| formula | space group | system | theory | remark | result |
|---|---|---|---|---|---|
| NbFeSi2 | Pbam | dilute Pt solute | r²SCAN | - | heat of solution of Pt -0.91 eV; heat of solution of Pt at saturation 0.29 eV; change of volume by one atom of Pt 5.2 Å³ |
| HoBiSe3 (holmium bismuth selenide) | Pnma | - | r²SCAN+rVV10 | 4f moments left out | net magnetic moment 0.00 μB per atom |
| intermetallic Y3Au | Pnma | - | PBEsol | - | calculated band gap 0.00 eV |
| intermetallic Ti2TaNb | Fm-3m | (110) facet, slab: large | r²SCAN | - | adsorption energy of H by r2SCAN -1.085 eV |
| NaSn3Se4 (sodium tin selenide) | I4/mmm | - | r²SCAN+rVV10 | - | calculated band gap 0.00 eV |
| Ag2AlBS4 | I-4 | - | G0W0@r²SCAN (with r²SCAN's spin-orbit coupling added) | - | calculated least direct gap by G0W0 with spin-orbit coupling 3.58 eV; calculated excess of the least direct gap over the band gap by G0W0 with spin-orbit coupling 0.17 eV |
| intermetallic La4Bi3 | I-43d | - | r²SCAN+rVV10 | - | largest atomic moment 0.28 μB; magnetisation 0.13 T; size of the spin polarisation at Fermi level 13 %; lead of parallel spins over the best other order 11 meV per magnetic atom |
| Sc5O7 (scandium oxide) | C2/m | - | r²SCAN+rVV10 | - | formation energy -3.74 eV per atom |